[DFT-PBEsol] BaPbTi₂O₆ in Amm2, #38, P = 3 GPa: longest Pb–X distance (X = first-shell neighbor) = 2.909 Å, ΔV/V_0 = -2.333 %
[DFT-PBEsol] Rb2PbO3 in Cmcm, +0.8% uniaxial strain along [100]: longest Pb–X distance (X = first-shell neighbor) = 2.193 Å, average lateral strain = -0.162 %
[DFT (r2SCAN)] orthorhombic CsPbBr₃, under uniaxial strain of +2% in the [100] direction: longest Pb–X distance (X = first-shell neighbor) = 3.235 Å, average lateral strain = -0.622 %
[DFT-PBEsol] BaPb in Cmcm, #63, (001) in-plane biaxial strain of +1.6%: longest Pb–X distance (X = first-shell neighbor) = 3.103 Å, strain along the (001) plane normal = -1.021 %
[DFT-PBE] Y₂CoZn₄Pb₄ in Pmm2, #25: longest Pb–X distance (X = first-shell neighbor) = 3.513 Å
[rev-vdW-DF2] Pb₂SnO₃ in P2₁/m, #11, under uniaxial strain of -2.4% in the [100] direction: longest Pb–X distance (X = first-shell neighbor) = 2.378 Å, average lateral strain = 0.295 %
[DFT (r2SCAN)] PbSi₃C₂Ge₂ in Cmm2, #35, under uniaxial strain of -2% in the [001] direction: longest Pb–X distance (X = first-shell neighbor) = 2.671 Å, average lateral strain = 0.555 %
[rev-vdW-DF2] BePbF₄ in Pnma, #62, P = 1 GPa: longest Pb–X distance (X = first-shell neighbor) = 2.476 Å, ΔV/V_0 = -4.973 %
[DFT-PBE] PbCdS₂ in Cm, #8, under uniaxial strain of -0.75% in the [001] direction: longest Pb–X distance (X = first-shell neighbor) = 3.016 Å, average lateral strain = 0.258 %
[DFT (r2SCAN)] Pb₃Cd₃S₂Se₄ in P4mm, #99, (110) in-plane biaxial strain of -1.6% (remark: doubtful: the result may have an error that comes from the set-up or the analysis): longest Pb–X distance (X = first-shell neighbor) = 3.146 Å
[DFT-PBE] PbZrO₃ in Amm2, #38, under uniaxial strain of -0.8% in the [100] direction: longest Pb–X distance (X = first-shell neighbor) = 2.657 Å, average lateral strain = 0.256 %